Within rSCAN, CaPtN (P4_2/mmc, tetragonal) is found to have a D(E) averaged from about 0.4 eV below to about 0.4 eV above EF of 0.289 states/eV per atom. The (010) facet of Cs2BaCd2Te4 (C2/m, monoclinic) (7.1 Å thin film) was studied in r²SCAN, where its E_vac − E_VBM equals 3.4 eV. Within r2SCAN+SOC, a neutral Pd interstitial in Ti4PdS8 (C2/m) (26-atom cell, from the pure elements) (remark: doubtful: it includes the strain energy of another functional's geometry) is found to have a ΔEf of 0.0 eV. Within r²SCAN, a Co-on-Rh substitution in TiRh2Al8 (Immm, orthorhombic) (1 of 6 replaced) is found to have a lattice constant a of 3.914 Å, a b lattice parameter of 7.441 Å, a c of 11.44 Å, an average distance from the dopant site to its 10 nearest neighbors of 2.575 Å and a relative change in volume per atom of -0.939 %. The (11-20) facet of MgPbF6 (R-3, rhombohedral) (13.3 Å thin film) was studied in GGA-PBEsol, where its calculated energy gap equals 2.6 eV. Pb substituting for Si (site 3 of 3) in Mg9Si5 (P63/m) (1 in 10) was studied in SevenNet-l3i5 (machine-learned potential), where its ΔE_sub equals 0.2 eV. Within r²SCAN, a Zn-on-Al substitution (site 5 of 5) in ordered AlP0.8Sb0.2 (Cm, monoclinic) (1 of 25 replaced) is found to have a ΔE_sub of 0.7 eV. Within HSEsol, the (110) surface of Hg2SeTe (I-42d) (4.5 Å film) is found to have a calculated energy gap of 1.9 eV. Within r²SCAN, a C-on-O substitution (next to 2 Cu) in Sr2CuO3 (Immm, orthorhombic) (dopant: C, 16.7%) is found to have a D(E) averaged from about 0.4 eV below to about 0.4 eV above EF of 0.278 states/eV per atom. A thin (10-10)-oriented layer of HfRhAs (~11 Å thick, indexed on the ordered crystal's axes) was studied in rev-vdW-DF2, where its D(E) averaged from about 0.2 eV below to about 0.2 eV above EF equals 0.655 states/eV per atom. Within LDA, V3GaC (Cmcm) is found to have a calculated energy gap of 0.0 eV. Within BEEF-vdW, the (11-20) facet of BaLaPd2Ga2 (P-3m1, trigonal) (9.0 Å thin film) is found to have a WF of 3.2 eV. Within LDA, a neutral Ge vacancy (site 3 of 9) in Ge9Si5 (Cm) (42-atom cell, Si-rich) (remark: doubtful: it includes the strain energy of another functional's geometry) is found to have a ΔEf of 3.1 eV. Within HSE, La3Pd5Si (C2/m, monoclinic) is found to have a D(E) averaged from about 0.4 eV below to about 0.4 eV above EF of 0.399 states/eV per atom. ZrTi2In5 (I4/mmm, tetragonal) was studied in r²SCAN, where its lattice constant a equals 4.287 Å, its c equals 17.92 Å, its calculated density equals 7.673 g/cc, its mean nearest-neighbour distance equals 2.944 Å and its shortest interatomic distance equals 2.915 Å. Within r2SCAN+D3(BJ)+SOC, HfTaNbC3 (P4mm, tetragonal) is found to have a D(E) averaged from about 0.4 eV below to about 0.4 eV above EF of 0.288 states/eV per atom. The (100) facet of RbNa2SbO4 (I-42m, tetragonal) (5.9 Å thin film) was studied in HSE, where its γ_surf equals 0.4 J/m². An I-on-Te substitution (site 3 of 4) in NbMo2Se2Te4 (P3m1, trigonal) (1 of 16 replaced) was studied in r²SCAN (remark: doubtful: the cells may differ in a second way, such as a distortion that only some of them made, so their differences needn't come from the stated change), where its D(E) averaged from about 0.4 eV below to about 0.4 eV above EF equals 0.401 states/eV per atom. Within PET-OMAD-S (machine-learned potential), CaVGe3 (P6_3/mmc, hexagonal) is found to have a lowest zone-center optical phonon frequency (negative if imaginary) of 82.15 cm⁻¹. Within r2SCAN+rVV10, Sr2AuP (R3m, rhombohedral) is found to have a calculated energy gap of 0.5 eV. CaAsP (Pm) was studied in r²SCAN, where its calculated density equals 3.706 g/cc, its mean nearest-neighbour distance equals 2.596 Å, its mean bond length at the As site for 2-fold coordination equals 2.398 Å and its mean bond length at the P site for 2-fold coordination equals 2.398 Å. Within LDA, the (110) facet of MnFe2CoPt2 (P4mm, tetragonal) (3.7 Å thin film) is found to have a D(E) averaged from about 0.2 eV below to about 0.2 eV above EF of 1.228 states/eV per atom, a spin polarization near EF of -42.14 % and a maximum atom-resolved spin moment of 3.638 μB. Within r2SCAN+SOC, Hf2Zn (I4/mmm) is found to have a D(E) averaged from about 0.2 eV below to about 0.2 eV above EF of 0.656 states/eV per atom and a mean Fermi speed of 4.124 10⁵ m/s. A Pd-on-Pt substitution (next to 9 Cu and 3 Pt) in PtCu (Pmc2_1, orthorhombic) (1 of 12 replaced) was studied in HSE, where its D(E) averaged from about 0.4 eV below to about 0.4 eV above EF equals 0.441 states/eV per atom.